Simulation summary

formula & case & method & remark & ΔE_rxn for the ligand-uptake step [eV] \\
\hline
YF3 (010) & reaction YBr* + F* + SiBr4(g) → YBr2* + SiFBr3(g) at a top Y atom (originally bonded to 8 F), 1.66 nm² cell & rev-vdW-DF2//r2SCAN+rVV10 & not checked against measurements & -0.34 \\
HfF4 (-111) & reaction Hf(NMe2)2* + F* + HNMe2(g) → Hf(NMe2)3* + HF(g) at a top Hf atom (originally bonded to 6 F), 1.78 nm² cell & rev-vdW-DF2//r2SCAN+rVV10 & not checked against measurements; a state may be metastable & 1.15 \\